Calculated properties

GaGe3Ni12 (P4/mmm, No. 123) / r²SCAN / formation enthalpy -0.25 eV atom⁻¹
Sc2AuSn (P21/m) / r²SCAN / formation enthalpy -0.76 eV atom⁻¹
Sc5HfZn6 (Cmmm) / r²SCAN / formation enthalpy -0.37 eV atom⁻¹
NiTa2Zn3 (P63/mmc, No. 194) / r²SCAN / formation enthalpy -0.16 eV atom⁻¹
Ag2Co2F7 (I41/amd, No. 141) / r2SCAN+U / formation enthalpy -1.88 eV atom⁻¹
Ti4ZnZr (P4/mmm, No. 123) / r²SCAN / formation enthalpy -0.04 eV atom⁻¹
CeSe4Tl2Tm (P2/m, No. 10) / r2SCAN+rVV10 / formation enthalpy -1.58 eV atom⁻¹
Ca3InMg2 (P4/mmm, No. 123) / r²SCAN / formation enthalpy -0.26 eV atom⁻¹
AuCa2CoN (P4/mmm, No. 123) / r²SCAN / formation enthalpy -0.74 eV atom⁻¹
La4Sb2Te (I-42d, No. 122) / r2SCAN+rVV10 / formation enthalpy -1.42 eV atom⁻¹
Sr2Sn2Bi (Cmmm) / r2SCAN+rVV10 / formation enthalpy -0.72 eV atom⁻¹
FeV6Sb3O24 (R3) / r2SCAN+U / formation enthalpy -2.06 eV atom⁻¹
AlF6GaK2 (R-3, No. 148) / r²SCAN / formation enthalpy -3.10 eV atom⁻¹
CaInMgSr (F-43m, No. 216) / r²SCAN / formation enthalpy -0.34 eV atom⁻¹
CaLa5S8 (I-4) / r²SCAN / formation enthalpy -2.48 eV atom⁻¹
AuCu2GaSc4 (R-3m, No. 166) / r²SCAN / formation enthalpy -0.53 eV atom⁻¹
ScMg2 (C2/m) / r²SCAN / formation enthalpy -0.02 eV atom⁻¹
BaCsSe4Ta (P21/m, No. 11) / r2SCAN+rVV10 / formation enthalpy -1.56 eV atom⁻¹
Al3Ti2Zn (Cmmm, No. 65) / r²SCAN / formation enthalpy -0.43 eV atom⁻¹
Cl6HgKRh (P-31c, No. 163) / r2SCAN+rVV10 / formation enthalpy -1.20 eV atom⁻¹
Al2IrLa8 (C2/m, No. 12) / r²SCAN / formation enthalpy -0.35 eV atom⁻¹
Ge2H2Na2O8Sn (P-1, No. 2) / r²SCAN / formation enthalpy -1.76 eV atom⁻¹
InNi4Sb (Cmcm, No. 63) / r²SCAN / formation enthalpy -0.14 eV atom⁻¹
Sc3Zn2Ga4 (C2/m) / r²SCAN / formation enthalpy -0.60 eV atom⁻¹